Calculated properties

With RPBE on r²SCAN geometries, we obtain for one impact of a neutral 15 eV Ar atom on clean Si(100)-p(2×2) (buckled dimers) + 13.5 F/nm² (along the normal, straight-in line passing 0.72 Å from F (z = +1.0 Å) and 1.81 Å from Si (z = −0.2 Å), z from the top, slab at 0 K, when the projectile feels its largest force) (remark: not checked against measurements; one trajectory, not a mean) a potential energy with respect to the substrate at rest and the projectile at infinite separation of 6.05 eV.
With RPBE on r²SCAN geometries, we obtain for one impact of a neutral 25 eV Cl atom on fluorinated ($\bar{1}$11) facet of m-HfO$_2$ carrying 18.3 F per nm² (along the normal, straight-in line passing 1.14 Å from F (z = +1.0 Å) and 1.30 Å from Hf (z = −0.5 Å), z from the top, slab at 0 K, when the projectile feels its largest force) (remark: not checked against measurements; one trajectory, not a mean) a potential energy with respect to the substrate at rest and the projectile at infinite separation of 13.73 eV.